Calculated properties

r2SCAN predicts that Ba₈Nb₄O₂₄Ti₃ (space group P-3m1, trigonal) has a V/N of 13.8 Å3/atom.
LDA gives a dilute As impurity in C₇V₈ (space group P4₃32, cubic) an enthalpy of solution of As substituting for C of 3.76 eV, a heat of solution of arsenic on the carbon sublattice at the solubility limit of 3.92 eV and a ΔV per As-for-C substitution of 12.7 Å³.
r2SCAN+rVV10 predicts that ThSi2-type Si₂Y (space group I4₁/amd, tetragonal) has a density ρ of 4.21 g/cm³, an energy above the convex hull of competing phases of 74 meV per atom, a cohesive energy of 5.25 eV per atom and a DOS(E_F) of 0.41 per eV per atom. Measurements on it find a density of 4.39 g/cm³ (tetragonal, theoretical density).
HSE06 predicts that LaGaGe2O7 (space group P21/c) has a calculated E_gap of 4.94 eV.
the study of a defect (r2SCAN+rVV10, against HSE06's band edges) gives a Ni interstitial defect in CdIn₄Sb₄Se (space group R3m, rhombohedral) a defect formation enthalpy at mid-gap E_F under the growth conditions most favourable to the defect of 1.63 eV and an interstitial formation energy at mid-gap (elemental reference) of 1.31 eV.
r2SCAN predicts that Ba2PdO4 (space group I4/mmm) (remark: the magnetic order is undecided) has a maximum magnetic moment on an individual atom of 0.09 μ_B, a magnetisation μ_0M of 0.02 T, a Fermi-level spin polarization magnitude of 5 % and a min(E_non-FM) − E_FM of 0.0 meV per magnetic atom.
r2SCAN gives Pd5TlSi (space group P4/mmm) a shear modulus G of 51 GPa and a Young's modulus (Y) of 138 GPa.
r2SCAN predicts that N₁₂Ta₁₁V (space group R32, rhombohedral) has a formation energy from the elements of -1.33 eV per atom.